Computed values

Calculations on a HfNi2Si2 contact on SiGe(110) with r2SCAN with HSE06 band edges (remark: this method failed its lab check) yield an electron barrier of 0.65 eV and a hole barrier of 0.39 eV.
With r2SCAN with HSE06 band edges, we obtain for a PtGa2 contact on GaP(110) (remark: this method failed a lab check: a barrier's change between two contacts on one III–V crystal; this method failed a lab check: a barrier's change between two nitrides or other such compounds on Si or Ge) an electron barrier of 1.39 eV and a hole barrier of 0.84 eV.
With r2SCAN+rVV10 with HSE06 band edges, we obtain for a TiSi2(010) (Cmcm) contact on InP(110) (remark: this method failed a lab check: a barrier's change between two metals on one substrate) an electron barrier of 0.45 eV and a hole barrier of 0.94 eV.
With r2SCAN, we obtain for Ni in place of Ti at the interface of C49-TiSi2(021) on Si(110) (1.19×10¹⁴ per cm²) (remark: another sort of site lies lower; a nearly equal site gives another shift; an idealized interface; this method failed its lab check) an electron barrier of 0.59 eV and a hole barrier of 0.19 eV.
Calculations on an a-Zr0.7Mg0.3O1.7/InGaAs2 stack with r2SCAN with hybrid band edges (remark: a learned potential made the glass; this method failed its lab check) yield an electron barrier of 2.48 eV and a hole barrier of 2.719 eV.
With r2SCAN+rVV10 with HSE06 band edges, we obtain for a LaSe(100) contact on AlAs(110) (remark: this method failed a lab check: a barrier's change between two metals on one substrate) an electron barrier of 0.76 eV and a hole barrier of 1.22 eV.
Measurements on Cu on GaP find a Schottky barrier for electrons of 1.2 eV (300 K, n-type). Calculations on a Cu(111) contact on GaP(111)B with r2SCAN+rVV10 with HSE06 band edges (remark: this method failed a lab check: a barrier's change between two metals on one substrate) yield an electron barrier of 1.33 eV and a hole barrier of 0.88 eV.
Calculations on Ta(110) deposited on Li3PO4(010) with r2SCAN+rVV10 with HSE06 band edges yield an electron barrier of 3.24 eV.